At the HSEsol level, HgNO$_{3}$I (Pnma) shows a computed electronic band gap of 3.5 eV.
According to r2SCAN meta-GGA, Pb$_{2}$SnFe$_{2}$V (Amm2) has a net magnetization of 1.1 μ_B/atom.
At the DFT (PBEsol) level, Ru substituting for Co in CoAuSn2 (P-3m1) (1 in 9) shows a DOS near E$_{F}$ (about ±0.4 eV) of 0.589 states/eV per atom.
According to r2SCAN meta-GGA, In3Al2GaSb6 (P31m) has a CBM effective mass of 0.06 mₑ.
At the r2SCAN-L level, In$_{6}$Pd (P4/mmm) shows a DOS near E$_{F}$ (about ±0.4 eV) of 0.454 states/eV per atom.
According to DFT (PBEsol), AuBa$_{2}$S$_{2}$Br (R-3m) (remark: doubtful) has a m$_{h}$* (harmonic average over directions) of 2.666 mₑ.
According to DFT-LDA, SnCuNi$_{2}$ (P4/mmm) has a DOS near E$_{F}$ (about ±0.4 eV) of 0.514 states/eV per atom.
According to r2SCAN meta-GGA, Mn$_{4}$WNb$_{5}$ (P4/mmm) has a lattice parameter a of 3.090 angstrom, a c of 15.50 angstrom, a ρ of 9.743 g/cc, a mean nearest-neighbor separation of 2.669 angstrom and a minimum interatomic distance of 2.654 angstrom.
According to optB88-vdW, RhMoTaTi (110) (F-43m) (6.6 Å thick film) has a DOS near E$_{F}$ (about ±0.2 eV) of 0.955 states/eV per atom.
According to PET-OMat-S (machine-learned potential), a germanium-for-silicon substitution (GeSi) in RhTi$_{2}$Si$_{2}$ (P4/mbm) (site fraction 1/12) has a ΔE$_{sub}$ of 0.6 eV.
According to r2SCAN+rVV10, Ac2VAlO6 (Fm-3m) (remark: doubtful: the run may have ended in a false, metastable or unconverged electronic or spin state) has a DOS near E$_{F}$ (about ±0.4 eV) of 0.346 states/eV per atom and a spin polarisation near the Fermi level of 100 %.
At the SCAN+rVV10 level, Fe$_{3}$Tl$_{2}$S$_{4}$ (Ibam) shows a DOS near E$_{F}$ (about ±0.4 eV) of 0.644 states/eV per atom.
According to HSE06 hybrid DFT, an indium-for-zinc substitution (InZn) in zinc diarsenide (ZnAs$_{2}$) (P4$_{3}$2$_{1}$2) (site fraction 1/16) (remark: doubtful: the cell isn't fully relaxed) has a ΔE$_{sub}$ of 1.1 eV.
According to r2SCAN meta-GGA, a tin-for-antimony substitution (SnSb) (site 1 of 3) in Pd$_{3}$TiCa$_{2}$Sb$_{4}$ (C222) (site fraction 1/12) (remark: doubtful: it includes the strain energy of another functional's geometry) has a ΔE$_{sub}$ of -0.1 eV.
According to PBEsol+SOC, CuUC$_{2}$ (P4/nmm) has a net magnetization of 0.2 μ_B/atom.
At the DFT-LDA level, Sn$_{2}$InAg$_{12}$ (I4/m) (remark: doubtful: it includes the strain energy of another functional's geometry) shows a ΔH$_{mix}$ relative to Ag$_{4}$In (I4/m) and Ag$_{4}$Sn (I4/m) of -2.583 meV atom⁻¹.
According to DFT (PBEsol), AgYS$_{2}$ (P-42$_{1}$m) has a m$_{h}$* (harmonic average over directions) of 0.622 mₑ, a polycrystalline shear modulus in the Voigt-Reuss-Hill approximation of 33.25 GPa, a Young's modulus (Voigt–Reuss–Hill average) of 86.31 GPa, a single-crystal elastic constant C11 of 113.3 GPa, a single-crystal elastic constant C12 of 58.17 GPa and a single-crystal elastic constant C13 of 51.51 GPa.
At the DFT (PBEsol) level, ordered In$_{0.75}$Al$_{0.25}$P (11-20) (R-3m) (5.7 Å thick film) shows an electron work function of 4.7 eV.
At the HISS level, a neutral oxygen vacancy (VO) (next to 2 Ta) in Ta$_{2}$FeBa$_{3}$O$_{9}$ (P-3m1) (simulation box of 30 atoms) shows a net spin magnetic moment per cell of 8 μ_B and a largest on-site spin moment of 3.631 μ_B.
According to SevenNet-l3i5 (machine-learned potential), AlPt$_{6}$Hf (P4/mmm) has a mean atomic volume of 16 Å3/atom.
According to optB88-vdW, MgV2Ga4 (I4/mmm) has a DOS near E$_{F}$ (about ±0.4 eV) of 0.593 states/eV per atom.
At the r2SCAN meta-GGA level, Mn substituting for Mo in Ta3Mo2 (I4/mmm) (1 in 10) shows a lattice parameter a of 3.215 angstrom, a c of 16.16 angstrom, a ⟨d$_{NN}$⟩ (dopant site, 8-fold coordination) of 2.735 angstrom and a relative change in volume per atom of -1.123 %.
According to HSE06 hybrid DFT, a cesium-for-potassium substitution (CsK) (site 2 of 2) in Cu$_{2}$K$_{2}$GeS$_{4}$ (P2/c) (site fraction 1/8) (remark: doubtful: it includes the strain energy of another functional's geometry) has a ΔE$_{sub}$ of 0.1 eV.
According to BEEF-vdW, AlLaSi$_{2}$ (11-20) (P-3m1) (4.2 Å thick film) (remark: doubtful: it includes the strain energy of another functional's geometry) has a specific surface energy of 1.0 J/m^2.